Simulation summary

r2SCAN+rVV10 run on unpassivated Ru(0001) surface, reaction Co(C5H5)(CO)* → Co(C5H5)* + CO* (further dissociation; following CoCp(CO)2 → Co(C5H5)(CO)* + CO*; the grafted Co is bonded to three Ru of the surface), surface supercell of 1.01 nm² (remark: a structure isn't fully relaxed) finished: Bader charge of the reacting Co atom at the transition state = 0.48 e, Bader charge of the reacting C atom at the transition state = 0.82 e
r2SCAN+rVV10 run on clean (0001) facet of Co, reaction Hf(NMe2)4 → C8H23HfN4* + H* (by C-H scission; Hf(NMe2)4 = tetrakis(dimethylamido)hafnium) at a full inhibitor layer of acetylacetone (enol) (bound by Hacac → C5H7O2* + ½ H2; 2.7 per nm²), less one molecule per cell,, supercell area of 1.47 nm² finished: Bader charge of the reacting Co atom at the transition state = 0.08 e, Bader charge of the reacting C atom at the transition state = 0.30 e, Bader charge of the reacting H atom at the transition state = -0.19 e
r2SCAN+rVV10 run on Co native oxide surface model: wurtzite CoO(0001), 5.7 OH/nm², all bridging, reaction MoO2Cl2 → MoO2Cl* + Cl*, supercell area of 1.40 nm² (remark: other bonds change too) finished: Bader charge of the reacting Co atom at the transition state = 1.23 e, Bader charge of the reacting O atom at the transition state = -1.05 e, Bader charge of the reacting Mo atom at the transition state = 2.54 e, Bader charge of the reacting Cl atom at the transition state = -0.69 e